Simulation summary

crystal; space group; system; method; result
ScZr2N3; P-3m1; -; GGA-PBEsol; minimum optical phonon frequency ω_min at the Γ point (imaginary modes negative) 150.6 cm-1
RbLiCdF6; P312, trigonal; -; PET-MAD-S 1.6 (machine-learned potential); minimum optical phonon frequency ω_min at the Γ point (imaginary modes negative) 71.05 cm-1
MgSbO2F; P21/m, monoclinic; -; r2SCAN+rVV10; minimum optical phonon frequency ω_min at the Γ point (imaginary modes negative) 86.88 cm-1
TaNiTi2; P4/mmm, tetragonal; -; GGA-PBEsol; minimum optical phonon frequency ω_min at the Γ point (imaginary modes negative) 118.8 cm-1
PbFCl-type LaSeF; -; -; GGA-PBEsol; minimum optical phonon frequency ω_min at the Γ point (imaginary modes negative) 80.95 cm-1
CrSnO2; P63/mmc; -0.75% biaxial strain in the (11-20) plane; PET-OMat-S (machine-learned potential); minimum optical phonon frequency ω_min at the Γ point (imaginary modes negative) 33.95 cm-1
ScAlN2; P4/nmm; at 3 GPa; SOGGA; minimum optical phonon frequency ω_min at the Γ point (imaginary modes negative) 196.4 cm-1
RuNiMgGa; F-43m, cubic; -; r²SCAN; "minimum optical phonon frequency ω_min at the Γ point (imaginary modes negative) 191.8 cm-1; dimensionless electron–phonon coupling λel-ph 0.125; 300 K electron mean free path 21.23 nm"